DFT results

Formula	Space group	Case	Theory	Remark	Result
manganese germanium nitride	P3m1	-	SevenNet-0 (machine-learned potential)	not the ground state	lowest q = 0 optical phonon frequency ν_opt (minus sign if imaginary) 89.32 1/cm
Li₂PdIn	F-43m	[111] axis strained uniaxially by -1%	PET-OMat-S (machine-learned potential)	-	strain-induced change in total energy 0.423 meV per atom; uniaxial stress (tension positive) -0.861 GPa
Mg₄GeSiO₈	P3m1	lattice parameters set to Mg₄SnSiO₈ values	GGA-PBEsol	-	effective mass of electrons 0.39 m_e
HfPtSe₄	P2/m	-	HSEsol	-	theoretical bandgap energy 0.65 eV
Cd₃B₂Ge₃C₂	P-6m2	at p = 6 GPa	r²SCAN	-	mean atomic volume 14.8 Å³/atom
D023 MnPd₃	I4/mmm	-	GGA-PBE	-	magnetization M 1.17 μ_B/atom
InAl₂N₂As	I-4m2	-	LDA	-	mean atomic volume 15.2 Å³/atom
LiInIr₄O₈	F-43m	+2% (001) biaxial strain	GGA-PBE	-	theoretical bandgap energy 0.00 eV